First-principles data

When a LiPt₃(111) slab [#221] is calculated with GGA-PBE, the work function Φ is 4.9 eV.

When a Sr₂Ir₃Ga(101̄1) slab [#166] is calculated with r²SCAN, the work function Φ is 2.6 eV.

We ran r²SCAN on the (110) surface of CaPt [Pm-3m] and found that its work function Φ is 3.3 eV.

We ran GGA-PBE on a Pd₂B(110) slab [#58] and found that its work function Φ is 4.4 eV.

When a ScPd₂Tl(110) slab [#225] is calculated with r²SCAN+rVV10, the work function Φ is 4.2 eV.

We ran r²SCAN on a B20 osmium monosilicide(100) slab and found that its work function Φ is 4.8 eV.

We ran r²SCAN on a BaSc₄Au₄(001) slab [#129] and found that its work function Φ is 1.9 eV.

We ran r²SCAN on the (01-12) surface of Ni2In2Ga [P-3m1] (no spin) and found that its work function Φ is 4.7 eV.

When a LaIrGa(001) slab [#129] is calculated with r²SCAN, the work function Φ is 2.3 eV.

When a MAX-phase Zr₂InN(101̄0) slab is calculated with r²SCAN+rVV10, the work function Φ is 4.0 eV.

When the (211) surface of La2P [Fm-3m] is calculated with r²SCAN+rVV10, the work function Φ is 2.8 eV.

We ran r²SCAN+rVV10 on the (001) surface of ThBi2 [P4/nmm] and found that its work function Φ is 4.7 eV.

When a La₂AgAu(110) slab [#225] is calculated with GGA-PBE, the work function Φ is 2.9 eV.

When a TiP-type HfAs(101̄0) slab [#194] is calculated with r²SCAN, the work function Φ is 4.1 eV.

We ran GGA-PBE on the (11-20) surface of La2Ac [P6/mmm] and found that its work function Φ is 3.0 eV.

We ran r²SCAN+rVV10 on a CsZr₂P₃(0001) slab [#164] and found that its work function Φ is 1.4 eV.

We ran r²SCAN on a BaNiP(100) slab [#64] (spin-restricted) and found that its work function Φ is 1.8 eV.

When a K₂Pd₆Sb(110) slab [#12] is calculated with r²SCAN, the work function Φ is 2.7 eV.

When a Ca₃Cu₂Si₂(001) slab [#71] is calculated with r²SCAN, the work function Φ is 2.4 eV.

When a Sr₃Ir₄Sn₄(110) slab [#217] (differently terminated) is calculated with GGA-PBE, the work function Φ is 2.7 eV.

When a PtGeP(001) slab [#61] (differently terminated) is calculated with r²SCAN+rVV10, the work function Φ is 4.6 eV.

When a SrNi₂As₂(103) slab [#139] (spin-restricted) is calculated with r²SCAN, the work function Φ is 3.8 eV.

When a CsTi₂Se₄(0001) slab [#166] is calculated with GGA-PBE, the work function Φ is 1.0 eV.

When a CaIrSi₃(100) slab [#107] is calculated with r²SCAN, the work function Φ is 4.1 eV.